Within PBEsol+U+V, V₄LiO₅ in P1̄ (element: V) is found to have an average linear-response Hubbard U of 6.13 eV, a metal–ligand Hubbard ⟨V⟩ (LR) of 0.85 eV and a d-state share of the valence band edge calculated with PBEsol+U+V of 81 %.

alpha-V₂Cu₂O₇ (element: Cu) was studied in PBEsol+U+V, where its average linear-response Hubbard U equals 9.86 eV, its metal–ligand Hubbard ⟨V⟩ (LR) equals 1.31 eV and its d-state share of the valence band edge calculated with PBEsol+U+V equals 7 %.

NbFeCl₆ in C2 (element: Nb) was studied in PBEsol+U+V, where its average linear-response Hubbard U equals 2.97 eV, its metal–ligand Hubbard ⟨V⟩ (LR) equals 0.29 eV and its d-state share of the valence band edge calculated with PBEsol+U+V equals 63 %.

TiOF in Pmn2₁ (element: Ti) was studied in PBEsol+U+V, where its average linear-response Hubbard U equals 5.58 eV, its metal–ligand Hubbard ⟨V⟩ (LR) equals 1.20 eV and its d-state share of the valence band edge calculated with PBEsol+U+V equals 74 %.

Within PBEsol+U+V, GaMnLi₄As₃ in Pmmn (element: Mn) is found to have an average linear-response Hubbard U of 5.53 eV, a metal–ligand Hubbard ⟨V⟩ (LR) of 0.30 eV and a d-state share of the valence band edge calculated with PBEsol+U+V of 5 %.

VTiF₈ in P4/mmm (element: V) was studied in PBEsol+U+V, where its average linear-response Hubbard U equals 5.75 eV, its metal–ligand Hubbard ⟨V⟩ (LR) equals 1.24 eV and its d-state share of the valence band edge calculated with PBEsol+U+V equals 46 %.

Within PBEsol+U+V, Ag₃F₈ in P1̄ (element: Ag) is found to have an average linear-response Hubbard U of 7.17 eV, a metal–ligand Hubbard ⟨V⟩ (LR) of 1.10 eV and a d-state share of the valence band edge calculated with PBEsol+U+V of 14 %.

Sc₂Mn₄Ca₃O₁₁ in Cm (element: Mn) was studied in PBEsol+U+V, where its average linear-response Hubbard U equals 6.37 eV, its metal–ligand Hubbard ⟨V⟩ (LR) equals 0.77 eV and its d-state share of the valence band edge calculated with PBEsol+U+V equals 31 %.

Mn₃BaO₄ in Pmn2₁ (element: Mn) was studied in PBEsol+U+V, where its average linear-response Hubbard U equals 6.58 eV, its metal–ligand Hubbard ⟨V⟩ (LR) equals 1.05 eV and its d-state share of the valence band edge calculated with PBEsol+U+V equals 26 %.

Within PBEsol+U+V, FeSr₂LiN₂ in P4₂/mnm (element: Fe) is found to have an average linear-response Hubbard U of 8.51 eV, a metal–ligand Hubbard ⟨V⟩ (LR) of 1.03 eV and a d-state share of the valence band edge calculated with PBEsol+U+V of 13 %.

Cu₂CO₃Br₂ in C2 (element: Cu) was studied in PBEsol+U+V, where its average linear-response Hubbard U equals 8.61 eV, its metal–ligand Hubbard ⟨V⟩ (LR) equals 0.71 eV and its d-state share of the valence band edge calculated with PBEsol+U+V equals 3 %.

Cr2VO5 in P-1 (element: Cr) was studied in PBEsol+U+V, where its average linear-response Hubbard U equals 6.77 eV, its metal–ligand Hubbard ⟨V⟩ (LR) equals 1.19 eV and its d-state share of the valence band edge calculated with PBEsol+U+V equals 29 %.

FeCa₂O₄ in Pbca (element: Fe) was studied in PBEsol+U+V, where its average linear-response Hubbard U equals 7.63 eV, its metal–ligand Hubbard ⟨V⟩ (LR) equals 1.67 eV and its d-state share of the valence band edge calculated with PBEsol+U+V equals 15 %.

Within PBEsol+U+V, MnO in P-6m2 (element: Mn) is found to have an average linear-response Hubbard U of 5.86 eV, a metal–ligand Hubbard ⟨V⟩ (LR) of 0.59 eV and a d-state share of the valence band edge calculated with PBEsol+U+V of 27 %.

Within PBEsol+U+V, MnLiO₂ in Pmmn (element: Mn) is found to have an average linear-response Hubbard U of 6.46 eV, a metal–ligand Hubbard ⟨V⟩ (LR) of 0.89 eV and a d-state share of the valence band edge calculated with PBEsol+U+V of 21 %.

FeCoRb₂O₄ in Pc (element: Co) was studied in PBEsol+U+V, where its average linear-response Hubbard U equals 7.21 eV, its metal–ligand Hubbard ⟨V⟩ (LR) equals 1.71 eV and its d-state share of the valence band edge calculated with PBEsol+U+V equals 20 %.